First-principles data

Crystal  Symmetry  System  Theory  Remark  Result
CrB-type CaSi  Cmcm  (001) surface, 5.8 Å film  PBE+D3(BJ)  -  work function Φ 3.4 eV
coesite (SiO2)  C2/c  Al substituting for Si (site 1 of 2), 1 in 8  GGA-PBEsol  -  substitution energy E_sub 2.5 eV
trigonal ordered Ta0.5Nb0.5C  No. 156  molybdenum substitutional on tantalum, site fraction 1/9  GGA-PBEsol  -  substitution energy E_sub 0.1 eV
orthorhombic Mn3S2Se  No. 71  (010) facet, film thickness 9.8 Å  PET-OMat-S (machine-learned potential)  -  E_surf 0.3 J m⁻²
boron monophosphide  -  sulfur substitutional on phosphorus in a sheet, site fraction 1/16  r²SCAN  -  maximum site-projected spin moment 0.067 Bohr magnetons
zinc telluride  -  (10-10)-oriented film, approximately 11 Å thick, with S on the outermost Te sites  GGA-PBE  -  IP 5.4 eV
monoclinic CuAl  No. 12  -  GGA-PBE  -  a-axis length 4.831 Å; unit cell dimension b 2.789 Å; unit-cell parameter c 8.479 Å
NiAs-type PtSn  P63/mmc  (10-10) surface, 7.1 Å film  GGA-PBEsol  -  average nearest-neighbor distance ⟨dNN⟩ 2.675 Å; height difference between the highest and lowest nuclei in the film 5.546 Å; minimum interatomic distance 2.666 Å
RuNiGe2  Pmc21  (010) surface, 6.2 Å film  r²SCAN  -  work function Φ 4.2 eV
tetragonal BiAgCs2I4Br2  No. 139  -  GGA-PBE  doubtful: it includes the strain energy of another functional's geometry  ΔHf -1.1 eV atom⁻¹
rhombohedral Zr3S2Se4  No. 146  bromine substitutional on sulfur (site 2 of 2), site fraction 1/8  PET-MAD-S 1.6+D3(BJ) (machine-learned potential)  -  substitution energy E_sub -0.4 eV
rhombohedral ordered RuGe0.75Si0.25  No. 146  -  HSE06@PBE  -  calculated largest eigenvalue gap in the neighborhood of the Fermi level 0.448 eV; calculated HOMO-LUMO energy gap ΔEHL 0.448 eV